Compound	Space group	Functional	Rigidity modulus [GPa]	Modulus of elasticity in tension [GPa]	Lateral contraction ratio ν	Crystal density [g cm⁻³]	Bulk modulus B [GPa]	Elastic anisotropy (universal index)	expt.
BaSr2Bi2	P-3m1	r2SCAN+rVV10	12.1	31.2	0.29	5.54	21.5	3.0	-
Y3Ir2In3	P-62m	r2SCAN meta-GGA	39.0	102	0.31	9.03	91.0	0.46	-
Fe2N	P-1	r2SCAN meta-GGA	77.8	203	0.30	6.81	169	0.12	Fe2N (phase not stated): density 7.08 g/cm³ (X-ray density); Fe2N (ζ, Pbcn): bulk modulus 162 GPa
TaNiPt2	I4/mmm	r2SCAN meta-GGA	120	314	0.31	18.1	276	0.63	-
AuIrSe2	R-3m	r2SCAN meta-GGA	30.9	84.5	0.37	10.2	99.6	2.9	-
Zn3InGaO6	Cm	r2SCAN meta-GGA	52.2	141	0.36	6.11	162	0.05	-
In3Ga5O12	Ia-3d	r2SCAN meta-GGA	74.3	194	0.31	6.62	169	0.04	-
TbPd2Ga	Pnma	r2SCAN meta-GGA	35.7	97.3	0.36	10.1	118	0.53	-
RbLiN2H4S2O6	P-1	r2SCAN meta-GGA	11.7	30.0	0.28	2.46	21.9	0.46	-
Sr2CrO4Cl	Pbcm	r2SCAN+U	33.8	83.9	0.24	3.90	53.8	0.32	-
Sm2MgGe2	P4/mbm	r2SCAN meta-GGA	56.9	136	0.20	6.63	74.4	0.54	-
K2Na2Sm4Nb2O13	C2/c	r2SCAN meta-GGA	47.1	121	0.28	5.40	89.9	0.46	-